an O vacancy close to the o-Hf0.5Zr0.5O2(100)/a-SiO2 heterointerface (distance from interface 2 into o-Hf0.5Zr0.5O2: 0.4 Å, site bonded to 1 hafnium and 1 zirconium atoms) was studied in DFT (r2SCAN) (remark: one site in one model; the same calculation in HSE06 missed its lab check), where its transition level above valence band of orthorhombic Hf0.5Zr0.5O2 (+2/0) equals 3.79 eV.